Computed values

Ca2RhSn2 (C2/m, #12); r²SCAN; interband ε2 (0.5 eV) 29; interband ε2 (0.75 eV) 23; interband ε2 (1 eV) 20; interband ε2 (1.25 eV) 17; interband ε2 (1.5 eV) 17; interband ε2 (2 eV) 13
V3W13 (Amm2); r²SCAN; interband ε2 (0.5 eV) 26; interband ε2 (0.75 eV) 28; interband ε2 (1 eV) 36; interband ε2 (1.25 eV) 34; interband ε2 (1.5 eV) 31; interband ε2 (2 eV) 23
ScPt2Al (Fm-3m); r²SCAN; interband ε2 (0.5 eV) 56; interband ε2 (0.75 eV) 47; interband ε2 (1 eV) 56; interband ε2 (1.25 eV) 19; interband ε2 (1.5 eV) 8.7; interband ε2 (2 eV) 3.8
Zr5Sb3N (P63/mcm, #193); r²SCAN; interband ε2 (0.5 eV) 55; interband ε2 (0.75 eV) 41; interband ε2 (1 eV) 31; interband ε2 (1.25 eV) 28; interband ε2 (1.5 eV) 28; interband ε2 (2 eV) 19
Ni2Zn3Sn2 (P63/mmc, #194); r²SCAN; interband ε2 (0.5 eV) 60; interband ε2 (0.75 eV) 21; interband ε2 (1 eV) 14; interband ε2 (1.25 eV) 21; interband ε2 (1.5 eV) 29; interband ε2 (2 eV) 20
Y2Pd4ZnAl3 (P-4m2, #115); r²SCAN; interband ε2 (0.5 eV) 110; interband ε2 (0.75 eV) 41; interband ε2 (1 eV) 23; interband ε2 (1.25 eV) 17; interband ε2 (1.5 eV) 14; interband ε2 (2 eV) 7.7
ZnGa5Al4 (C2/m, #12); r²SCAN; interband ε2 (3 eV) 11; interband ε2 (5 eV) 2.0
SrLaAg2 (Amm2, #38); r²SCAN; interband ε2 (0.5 eV) 80; interband ε2 (0.75 eV) 55; interband ε2 (1 eV) 31; interband ε2 (1.25 eV) 20; interband ε2 (1.5 eV) 11; interband ε2 (2 eV) 8.6
ZnGa3Al12 (P4/mmm); r²SCAN; interband ε2 (3 eV) 6.7; interband ε2 (5 eV) 1.3
La2GaSi (Amm2, #38); r²SCAN; interband ε2 (3 eV) 15; interband ε2 (5 eV) 8.1
La2TaIr3Si4 (P-4m2, #115); r²SCAN; interband ε2 (3 eV) 13; interband ε2 (5 eV) 9.7
Ti3Au2In3 (P-62m, #189); r²SCAN; interband ε2 (0.5 eV) 55; interband ε2 (0.75 eV) 49; interband ε2 (1 eV) 41; interband ε2 (1.25 eV) 34; interband ε2 (1.5 eV) 29; interband ε2 (2 eV) 21